At the r2SCAN level, monoclinic Hf₆P₂N (C2/m) shows a permittivity at 633 nm (ε1) of 5.3 and a permittivity at 633 nm (ε2) of 19.

At the r2SCAN level, HfCuGeAs (P4/nmm) (remark: metallic, and in good metals electrons carry most of the heat) shows a bulk over shear modulus of 1.73, a longitudinal sound speed of 4.82 km/s, a transverse sound speed of 2.75 km/s, a mean sound speed of 3.06 km/s, a Debye temperature of 359 K and a minimum lattice thermal conductivity of 0.89 W/(m K).

According to r2SCAN, orthorhombic MoGaGe (Fdd2) has a resistivity times mean free path along worst axis of 15.7 ×10⁻¹⁶ Ω m².

At the r²SCAN+U+rVV10 level, tetragonal KMnBrCl₂ (P4/mmm) shows a quadrupole coupling size (Mn) of 13.8 MHz, a highest NQR line (Mn) of 4.14 MHz, a field gradient Vzz (Br) of 17.8 ×10²¹ V/m², a field gradient's asymmetry (Br) of 0.00, a quadrupole coupling size (Br) of 133 MHz and a highest NQR line (Br) of 66.4 MHz.

At the r2SCAN level, trigonal TlIrIO₆ (P312) shows a hole mass (in the ab plane) of 2.4 m_e.

According to r2SCAN, monoclinic K₂Cu₃Zn(PO₄)₃F (P2₁/m) has a net moment of 0.0 μB/atom.

According to HSE06, orthorhombic CsLiThO₃ (Cmcm) has a theoretical least direct gap of 5.39 eV, a theoretical band gap with spin-orbit coupling of 5.03 eV and a theoretical least direct gap with spin-orbit coupling of 5.12 eV.

At the r2SCAN level, monoclinic Sc₂O₂(SeO₃) (P2₁/c) shows a gap slope with pressure of 16.0 meV/GPa, a theoretical gap slope with log volume of -1.46 eV, a theoretical least direct gap slope with log volume of -1.46 eV and a hydrostatic bulk modulus of 91.1 GPa.